First-principles data

Calculations on monoclinic P21/c HfO$_2$ doped with 6.25% Ti on the cation sites (clamped to the polar phase's (001) plane at 0% biaxial strain, in its own lowest orientation, one quasi-random Hf30Ti2O64 cell) with LDA (remark: not checked against measurements) yield a shortest edge of the pseudocubic cell of 4.958 Å, a middle edge of the pseudocubic cell of 5.170 Å and a longest edge of the pseudocubic cell of 5.190 Å. With LDA, we obtain for polar orthorhombic (Pca21) ZrO$_2$ (clamped to the polar phase's (001) plane at -1% biaxial strain, in its own lowest orientation) (remark: not checked against measurements) a shortest edge of the pseudocubic cell of 4.966 Å, a middle edge of the pseudocubic cell of 5.067 Å and a longest edge of the pseudocubic cell of 5.161 Å. With r²SCAN+rVV10, we obtain for antipolar orthorhombic (Pbca) HfO2 with Lu on 12.5% of the cation sites and Ta on 12.5% of the cation sites (stress-free, one quasi-random Hf24Lu4Ta4O64 cell) (remark: not checked against measurements) a shortest edge of the pseudocubic cell of 4.997 Å, a middle edge of the pseudocubic cell of 5.058 Å and a longest edge of the pseudocubic cell of 5.220 Å. With PBEsol, we obtain for tetragonal (P42/nmc) Hf0.5Zr0.5O2 with uncompensated vacancies on 3.12% of the O sites (stress-free, one quasi-random Hf16Zr16O62 cell) (remark: not checked against measurements) a shortest edge of the pseudocubic cell of 5.051 Å, a middle edge of the pseudocubic cell of 5.052 Å and a longest edge of the pseudocubic cell of 5.163 Å.